Computed values

[rev-vdW-DF2] SiICH3(ads) on Si-terminated TiSi2(111), C54 phase: sum of net atomic Bader charges over the adsorbate = -0.16 e, ΔΦ upon adsorption (1 adsorbate per 1.36 nm²) = -0.05 eV, maximum harmonic vibrational wavenumber of the adsorbate = 3023 cm⁻¹
[r2SCAN+rVV10] a free-standing (111) film of 2 cation layers cut from polar orthorhombic (Pca21) HfO2, polar axis c, 1×2 cell, with 1 × (O²⁻ added on the positive face and O²⁻ taken off on the negative face) per 90 Å² cell, faces named by its polarization as cut (remark: not checked against measurements; the film left that phase as it relaxed, and what it became depends on the search): percent change in the distance between cation planes 1 and 2 with respect to the bulk (counting from the positively polarized surface) = 6.5 %
[transition-state theory on r2SCAN+rVV10] H-free a-SiO_xC_y with 9 at.% C (cell composition Si42C10O64), one Kr atom, one amorphous cell, at its Si6C1O5 ring bottleneck, nearest atom 1.8 Å from the center in the gas-free matrix, minimum penetrant–matrix distance Kr–O 2.51 Å (remark: not checked against measurements; the glass is a bond-switching model; uncertain by an order of magnitude or more; a real film may be far more permeable): log10 P at 200 °C for that cell (dilute-gas permeability P in mol/(m·s·Pa)) = -58.9, log10 P at 400 °C for that cell (dilute-gas permeability P in mol/(m·s·Pa)) = -45.8, log10 P at 900 °C for that cell (dilute-gas permeability P in mol/(m·s·Pa)) = -32.5
[r2SCAN+rVV10//rev-vdW-DF2] conversion of Ru(CH3CH(CH2)CH3)Cl(CO)3* to RuCl(CO)3* plus CH3CH(CH2)CH3* on the RuAl(100) slab terminated by aluminum (remark: the same calculation in rev-vdW-DF2 missed its lab check): Ea from the adsorbed reactant = 0.55 eV
[PBE0-D3(BJ)//ωB97X-D3(BJ)] dissociative attachment process e + WOF4 → F⁻ + WOF3 in the gas phase (remark: not checked against measurements): 0 K thermochemical threshold energy = 2.23 eV
[B2GP-PLYP-D3(BJ)//ωB97X-D3(BJ)] gas-phase dissociative electron attachment e⁻ + InMe(NMe2) → In(NMe2) + CH3⁻ (remark: not checked against measurements): 0 K thermochemical threshold energy = 0.72 eV
[r2SCAN with a full core hole] amorphous InGaZnO4 generated with a cooling rate of 3 K/ps, O atom (neighbours Zn at 1.98 Å (which has 4 O), In at 2.13 Å (6 O), Ga at 2.18 Å (5 O), In at 2.20 Å (6 O)), quenched, defect-free, sample ID 1, 1 eV broadening applied, energy calibrant: measured ZnO peak (remark: such values missed their lab check; a learned potential made the glass): rising-edge energy at 0.25 Mb in the O K-edge absorption spectrum = 532.13 eV, O K-edge absorption centroid position in the 528–548 eV window = 538.20 eV, energy position of peak 1 of 2 in the O K-edge X-ray absorption near-edge structure = 533.8 eV, O K-edge XAS peak position (peak 2 of 2) = 538.6 eV
[HISS] an O vacancy holding two H in amorphous In-Ga oxide (In:Ga = 1:5), 8 sampled sites that can trap electrons, Fermi level at the conduction band minimum (remark: a learned potential made the glass; not checked against measurements): percentage of sites whose stable charge state is 0 = 100 %
[B2GP-PLYP-D3(BJ)//ωB97X-D3(BJ)] gas-phase dissociative electron attachment e⁻ + IrMeF3 → IrMeF2⁻ + F (remark: not checked against measurements; a ground state's spin is unsure): 0 K thermochemical threshold energy = 0.41 eV
[r2SCAN on HSE06 geometries] monoclinic O2Zr, O self-interstitial, charge -1, spin 1/2, about C1 symmetry, nucleus: Zr with 7 O at 2.06 to 2.29 Å, 3.19 Å from the atom with the most spin (remark: this charge is never the stable one; the isotropic part lacks core polarization; in a test radical the isotropic part was over 25% off the all-electron value): axial hyperfine parameter b of ⁹¹Zr (defined by A∥ = a + 2b) = 0.22 MHz
[transition-state theory on r2SCAN+rVV10] vitreous Si2N2O, reaction Si-O + H2O → Si-OH + H-O of one molecule with one Si-O bond, at a typical Si–O–Si linkage of 114°, breaking bond 1.64 Å, target Si bonded to 1 O and 3 N, leaving O to 2 Si (remark: not checked against measurements; a learned potential made the glass; other bonds change too; includes the molecule's move from another atom, where it may react more easily; the attacked bond doesn't fully break; no tunnelling or back reaction): pre-exponential factor including the ZPE term at 25 °C (log10 of the value in s⁻¹) = 14.7, log10 rate coefficient (s⁻¹, molecule already at the bond, 400 °C) = -2.1, pre-exponential factor including the ZPE term at 400 °C (log10 of the value in s⁻¹) = 13.8, log10 rate coefficient (s⁻¹, molecule already at the bond, 900 °C) = 4.5, pre-exponential factor including the ZPE term at 900 °C (log10 of the value in s⁻¹) = 13.6
[r2SCAN+rVV10] hydrogenated amorphous silicon-carbon alloy (a-SiC:H) with 42 at.% H (model composition Si40C44H60), one CH4 molecule, energetically preferred site in one glass model, centered 1.65 Å from the nearest atom of the unperturbed network, closest approach H–H at 1.92 Å, guest at rest (remark: the glass is a bond-switching model): molecular Bader charge = -0.02 e, longest intramolecular bond length = 1.091 Å, greatest distance moved by any atom of the glass = 0.91 Å, host strain energy = 0.25 eV
[B2GP-PLYP-D3(BJ)//ωB97X-D3(BJ)] gas-phase diatomic ScS dissociating to Sc + S (remark: not checked against measurements): bond dissociation energy at 0 K = 4.84 eV
[r2SCAN] 4H-CSi, O-O pair (O_i–O_i), 4H polytype, charge 0, on the C site with 4 Si at 1.88 to 1.90 Å, atom: O with 1 C at 1.40 Å and 1 Si at 1.74 Å, part of the defect: QTAIM atomic charge of O in the ground state = -1.44 e
[r2SCAN] polar orthorhombic (Pca21) HfO2 with Mn on 9.38% of the cation sites and compensating vacancies on 4.69% of the O sites, zero external stress, one Hf29Mn3O61 SQS supercell, one domain, index 1 for the long axis and 3 for the polar axis, pointing along P relative to fluorite (remark: not checked against measurements; the polar phase is strongly distorted): elastic tensor component C11 = 308 GPa, elastic tensor component C22 = 385 GPa, elastic tensor component C33 = 394 GPa, elastic tensor component C23 = 125 GPa, elastic tensor component C13 = 89 GPa, elastic tensor component C12 = 118 GPa
[HSE06-D3(BJ)//r2SCAN+rVV10 with a ωB97M-V cluster correction] α-cristobalite SiO2(101) terminated by 4.9 non-geminal single silanol groups per nm², reaction O-TaCl4* + ZnEt2 → O-TaEtCl3* + ZnEtCl (ligand swap with a co-reactant; following O-H* + TaCl5 → O-TaCl4* + HCl; the grafted Ta is bonded to one O and one OH of the surface), 1.63 nm² surface cell (remark: not checked against measurements; no saddle was found; the barrier from the intact adsorbed state is unknown): maximum uphill energy along the full pathway through desorption, from any state to any later one = 0.83 eV
[rev-vdW-DF2] PO adsorbed on Co/Si-terminated CoSi(100): sum of net atomic Bader charges over the adsorbate = -1.06 e, ΔΦ upon adsorption (1 adsorbate per 1.17 nm²) = 0.20 eV, maximum harmonic vibrational wavenumber of the adsorbate = 599 cm⁻¹
[r2SCAN+rVV10] free-standing (110) film of 8 cation layers cut from zinc blende (F-43m) AlN, Miller indices referred to a 4.4 × 4.4 × 4.4 Å cell, clean surface (remark: not checked against measurements): d_1,2 (cation layers numbered from the surface, mean of both surfaces) = 1.303 Å, d_2,3 (cation layers numbered from the surface, mean of both surfaces) = 1.603 Å, d_3,4 (cation layers numbered from the surface, mean of both surfaces) = 1.525 Å, d_4,5 (cation layers numbered from the surface, mean of both surfaces) = 1.553 Å
[ωB97M-V//ωB97X-D3(BJ)] dissociative ionization of gaseous HCNH into HNC + H⁺ + 2 e⁻ by electron impact, parent molecule: iminomethyl radical (remark: not checked against measurements): 0 K thermochemical threshold energy = 14.76 eV
[r2SCAN+rVV10] one Ag atom on free-standing pristine monolayer InSe, where it lands, in a periodic sheet of 64 atoms (remark: the spin state depends on the k-mesh): absolute HOMO level on the vacuum scale, atom side = -4.32 eV, lowest unoccupied eigenvalue aligned to the electrostatic vacuum potential on the atom's side = -4.15 eV
[rev-vdW-DF2] PtSi in Pnma, orthorhombic, (011)-oriented surface, outer planes as cut: Pt2/Si2/Si2/Pt2 at depths of 0.0/0.9/1.9/2.7 Å, axes: 5.7 × 3.6 × 6.0 Å (remark: not checked against measurements): E_vac − EF = 5.20 eV; vs experimental value: PtSi (Pnma): work function 4.97 eV
[rev-vdW-DF2] the reaction C2H4* → CH2CH* + H* on Mo(321) (remark: not checked against measurements): reaction energy relative to isolated adsorbed species, without coadsorbate interactions = -0.48 eV
[RPBE//rev-vdW-DF2] Hf(HN(CH3)2)Cp(NH) adsorbed on Hf/N-terminated HfN(100) (remark: the same calculation in rev-vdW-DF2 missed its lab check; the program warned about an electronic state): formation energy relative to Hf(s), CH4(g), NH3(g) and H2(g) = 7.26 eV
[scalar-relativistic r2SCAN] two-atom system of uncharged Be and Cl in free space, energies in the center-of-mass system, collision at zero impact parameter, lowest state found (remark: not checked against measurements): minimum internuclear distance at a collision energy of 1 eV = 1.304 Å, minimum internuclear distance at a collision energy of 3 eV = 1.251 Å, minimum internuclear distance at a collision energy of 10 eV = 1.126 Å, minimum internuclear distance at a collision energy of 30 eV = 0.940 Å, minimum internuclear distance at a collision energy of 100 eV = 0.658 Å, minimum internuclear distance at a collision energy of 300 eV = 0.441 Å
[r2SCAN + a Boltzmann size-effect model] Al8Mo3 in C2/m, monoclinic, monocrystalline with (111) top facet, current flow along [1-10], zero surface specularity (remark: not checked against measurements; its bulk resistivity comes from a calculation that missed its lab check; it has a gap in HSE06, so may be no metal): square-wire resistivity at 295 K and 5 nm linewidth = 1080 μΩ-cm, square-wire resistivity at 295 K and 10 nm linewidth = 680 μΩ-cm, square-wire resistivity at 295 K and 20 nm linewidth = 459 μΩ-cm
[r2SCAN] amorphous 5:1:6 indium-gallium-zinc oxide, Zn atom (neighbours O at 1.96, 1.97, 2.14, 2.14 and 2.15 Å; nearest metal Zn at 2.85 Å; 4.08 Å from the defect) at interstitial H (charge 0; as H on metal; nearest metals Zn at 1.7 Å, Zn at 1.7 Å, In at 3.0 Å, Ga at 3.3 Å and Zn at 3.7 Å) (remark: a learned potential made the glass; the structure isn't a minimum in HSE06; this form is never the stable one in HSE06): s contribution to the local spin moment in the PAW sphere = -0.003 electrons, p spin population ρp inside the atom's PAW sphere = -0.001 electrons, on-site d spin population (PAW sphere) = 0.018 electrons
[r2SCAN+rVV10] Cu(111) (clean surface), reaction SiMe(NMe2)3 → SiMe(NMe2)2* + NMe2* (SiMe(NMe2)3 = tris(dimethylamino)(methyl)silane), 0.88 nm² supercell (remark: this method missed its lab check on barriers; crowded by its periodic images): Ea from the adsorbed state = 1.49 eV, transition-state energy relative to the separated reactants = 0.48 eV
[LAK on r2SCAN geometries] amorphous 4:2:3 indium-gallium-zinc oxide, O atom (bonded to 2 In, 1 Ga and 1 Zn; 2.79 Å from the defect) at an O vacancy holding two H (charge 0; as two H on metals; the missing O was bonded to 4 In; nearest metals In at 2.1 Å, In at 2.2 Å, In at 2.6 Å, In at 2.6 Å and In at 3.3 Å) (remark: such values missed their lab check; a learned potential made the glass): oxygen-17 quadrupolar coupling C_Q = -2.75 MHz
[transition-state theory with Eckart tunneling on ωB97M-V//ωB97X-D3(BJ)] vapor-phase conversion of TiCl4 and CH3 into TiCl3 and CH3Cl by an abstraction mechanism (remark: not checked against measurements): decadic logarithm of the fraction of reactive collisions in the infinite-pressure limit at 100 °C = -8.4, decadic logarithm of the fraction of reactive collisions in the infinite-pressure limit at 200 °C = -7.2, decadic logarithm of the fraction of reactive collisions in the infinite-pressure limit at 300 °C = -6.4, decadic logarithm of the fraction of reactive collisions in the infinite-pressure limit at 400 °C = -5.8
[HSE06 on r2SCAN geometries] cobalt interstitial in amorphous SiO2, total charge +1, sample mean over the set of cells (remark: the same calculation in r2SCAN missed its lab check; a learned potential made the glass): activation barrier for moving 10 Å from the ground-state site = 0.59 eV
[r2SCAN+rVV10] P42/nmc-phase ZrO2 whose cation sites are 12.5% Gd and whose O sites are 3.12% vacant, the vacancies compensating the dopant, lattice-matched to the polar phase's (111) plane under -2% biaxial strain, own minimum-energy orientation, cation disorder from a single Zr28Gd4O62 SQS (remark: the tetragonal cell is distorted, and is tetragonal only on average): crystal volume per cation-sublattice site = 33.86 Å3, σin-plane, mean (+ tensile, − compressive) = -2.7 GPa
[harmonic transition-state theory on optB88-vdW//rev-vdW-DF2] SiHOH(ads) → SiOH(ads) + H(ads) on Si-terminated Mo3Si(110) (remark: the same calculation in rev-vdW-DF2 missed its lab check on barriers): decadic logarithm of the forward rate coefficient in s⁻¹ at 200 °C = 9.7, decadic logarithm of the forward rate coefficient in s⁻¹ at 300 °C = 10.3, decadic logarithm of the forward rate coefficient in s⁻¹ at 400 °C = 10.8